Calculated properties

formula; system; functional; remark; result
In-Zn-O in the amorphous phase (In:Zn at. ratio 1:3); "Zn atom (bonded to 4 O; 3.64 Å from the defect) at an O vacancy (charge +2; the missing O was bonded to 4 Zn; nearest metals Zn at 1.9 Å, Zn at 2.1 Å, Zn at 2.4 Å, Zn at 2.9 Å and Zn at 2.9 Å)"; r2SCAN meta-GGA; "such values missed their lab check; a learned potential made the glass"; "zinc-67 quadrupolar coupling C_Q -19.0 MHz; quadrupolar asymmetry parameter η_Q 0.71"
In-Zn-O in the amorphous phase (In:Zn at. ratio 2:1); "Zn atom (neighbours O at 1.97, 1.98 and 2.01 Å; H at 1.78 Å; nearest metal Zn at 3.00 Å; 1.78 Å from the defect) at an O vacancy with one H 2.7 Å away (charge -1; as H on metal; the missing O was bonded to 3 In and 1 Zn; the metals nearest to the vacant site are In at 1.5 Å, In at 2.1 Å, Zn at 2.2 Å, In at 2.4 Å and In at 3.7 Å)"; LAK on r²SCAN geometries; "such values missed their lab check; a learned potential made the glass; it may ionize in a larger cell; metals trap two of the electrons, and in HSE06 such forms are almost never as stable as charge +1"; "zinc-67 quadrupolar coupling C_Q 23.6 MHz; quadrupolar asymmetry parameter η_Q 0.42"
a-InGaZnO (In:Ga:Zn = 3:2:1); "Zn atom (bonded to 3 O and 1 H; to 4 O without the defect; 1.81 Å from the defect) at an O vacancy holding one H (charge -1; as H on metal; the missing O was bonded to 2 In, 1 Ga and 1 Zn; nearest metals Zn at 1.8 Å, Ga at 2.0 Å, In at 2.2 Å, In at 2.6 Å and In at 3.3 Å)"; r2SCAN meta-GGA; "such values missed their lab check; a learned potential made the glass; it may ionize in a larger cell; metals trap two of the electrons, and in HSE06 such forms are almost never as stable as charge +1; includes a lasting rearrangement of the glass"; "zinc-67 quadrupolar coupling C_Q 29.4 MHz; quadrupolar asymmetry parameter η_Q 0.43"
In-Zn-O in the amorphous phase (In:Zn at. ratio 1:5); "Zn atom (bonded to 4 O; 3.69 Å from the defect) at an O vacancy holding one H (charge +1; as H on metal; the missing O was bonded to 1 In and 3 Zn; nearest metals Zn at 2.0 Å, Zn at 2.2 Å, In at 2.6 Å, Zn at 2.7 Å and Zn at 3.2 Å)"; r2SCAN meta-GGA; "such values missed their lab check; a learned potential made the glass"; "zinc-67 quadrupolar coupling C_Q 19.5 MHz; quadrupolar asymmetry parameter η_Q 0.39"
Ga-Zn-O in the amorphous phase (Ga:Zn at. ratio 5:1); "Zn atom (bonded to 5 O; to 4 O without the defect; 2.67 Å from the defect) at interstitial H (charge -1; as a hydroxyl; nearest metals Ga at 2.3 Å, Ga at 2.5 Å, Ga at 2.6 Å, Zn at 2.7 Å and Ga at 2.9 Å)"; HSE06 on r²SCAN geometries; "such values missed their lab check; a learned potential made the glass; metals trap two of the electrons"; zinc-67 quadrupolar coupling C_Q 21.4 MHz
a-InGaZnO (In:Ga:Zn = 2:1:3); "Zn atom (bonded to 4 O; to 5 O without the defect; 2.17 Å from the defect) at an O vacancy with one H 3.7 Å away (charge +1; as H on metal; the missing O was bonded to 3 In and 2 Zn; the metals nearest to the vacant site are Zn at 2.2 Å, In at 2.2 Å, In at 2.3 Å, In at 2.5 Å and Zn at 2.5 Å)"; r2SCAN meta-GGA; "such values missed their lab check; a learned potential made the glass"; "zinc-67 quadrupolar coupling C_Q 38.4 MHz; quadrupolar asymmetry parameter η_Q 0.34"
am-InGaZnO4; "Zn atom (bonded to 5 O; 3.21 Å from the defect) at an O vacancy holding one H (charge -1; as H on metal; the missing O was bonded to 1 In, 2 Ga and 1 Zn; nearest metals Ga at 1.5 Å, Zn at 1.7 Å, In at 2.4 Å, Ga at 2.5 Å and Ga at 2.9 Å)"; r2SCAN meta-GGA; "such values missed their lab check; a learned potential made the glass; it may ionize in a larger cell; metals trap two of the electrons, and in HSE06 such forms are almost never as stable as charge +1"; "zinc-67 quadrupolar coupling C_Q 16.5 MHz; quadrupolar asymmetry parameter η_Q 0.82"
amorphous In-Zn oxide (In:Zn = 1:2); "Zn atom (neighbours O at 1.93, 2.00 and 2.11 Å; H at 1.59 Å; nearest metal Zn at 2.68 Å; 1.59 Å from the defect) at interstitial H (charge -1; as H on metal; nearest metals Zn at 1.6 Å, Zn at 1.9 Å, In at 2.2 Å, Zn at 3.0 Å and In at 3.4 Å)"; LAK on r²SCAN geometries; "such values missed their lab check; a learned potential made the glass; usually not the lowest form at this charge; the sign means little, as η is near 1"; "zinc-67 quadrupolar coupling C_Q 25.2 MHz; quadrupolar asymmetry parameter η_Q 0.94"